Simulation summary

When orthorhombic LiSr<sub>2</sub>Ge<sub>3</sub> (Pnnm) (structure optimized with r2SCAN, axes chosen so that b > a > c) is calculated with r2SCAN meta-GGA, the ballistic conductance per unit area across the (111) plane is 0.234 ×10¹⁵ S/m².

When interstitially dissolved N in the subsurface region of Al<sub>3</sub>Sc(111) terminated by Al and Sc (weakest-bound N at 4.6 atoms/nm² (4/cell), most stable site at 2.15–4.3 Å depth, others still adsorbed) is calculated with rev-vdW-DF2, the lowest of the three vibrational frequencies of N (host atoms fixed) is 402 cm^-1, the middle of the three vibrational frequencies of N (host atoms fixed) is 415 cm^-1 and the highest of the three vibrational frequencies of N (host atoms fixed) is 501 cm^-1.

When an extra Ru atom in amorphous silicon oxycarbide with 9% C and no H (charge 0, mean over cells) is calculated with r2SCAN meta-GGA (remark: not checked against measurements; the glass is a bond-switching model; an electronic state is unsure; a saddle is unconfirmed), the activation barrier for moving 10 Å from the ground-state site is 3.03 eV.

When aqueous [Fe(C6H4O2)(OH)(H2O)3] (distorted octahedral, sextet, ligand bound by 2 phenolic O; ligand, in any protonation state: catecholate) is calculated with B3LYP-D4/C-PCM with no outer waters, the shortest bond length from Fe to the ligand's phenolic O is 1.970 Å, the longest bond length from Fe to the ligand's phenolic O is 1.978 Å, the Fe–O(hydroxo) bond length is 1.914 Å, the shortest Fe–OH2 bond length is 2.184 Å and the Fe–H2O bond length (max) is 2.260 Å.

We ran harmonic transition-state theory on r2SCAN+rVV10//rev-vdW-DF2 on the reaction Mo(PF2)2(PF3)* → Mo(PF2)(PF3)* + PF2* on Mo(110) (remark: the same calculation in rev-vdW-DF2 missed its lab check on barriers; further bonds break past the saddle) and found that its log10 of the reverse rate constant in s⁻¹ at 300 °C, per site at unit coverages is 5.2.

We ran r2SCAN+rVV10 on the reaction In* + 3 F* + SiCl4(g) → In vacancy + InF2Cl(g) + SiFCl3(g) at a top In atom (originally bonded to 6 F) on InF3(01-12) (1.17 nm² cell) (remark: this method missed its lab check on which materials etch) and found that its overall reaction energy per removed atom is 3.89 eV.

When bis(cyclopentadienyl)ruthenium adsorbed on a full inhibitor layer of 3-hexyne (bound by hexyne → C6H9* + ½ H2; 2.7 per nm²), less one molecule per cell, on bare Cu(111) slab (in-plane cell area 1.48 nm²) is calculated with r2SCAN+rVV10 (remark: not checked against measurements), the molecular E<sub>ads</sub>, negative for exothermic adsorption is -0.90 eV.

We ran RPBE ΔSCF on r2SCAN+rVV10 geometries on a C atom (bonded to H, N and 2 C; one of 2 alike) of gaseous diisopropylamine (HNiPr2) (molecule in isolation) and found that its E<sub>B</sub>(C 1s) (E<sub>vac</sub> = 0, calibrated to one experimental line) is 291.09 eV and its C 1s XPS peak shift in binding energy, referenced to C with 4 bonded H neighbours in CH<sub>4</sub> vapour is 0.25 eV.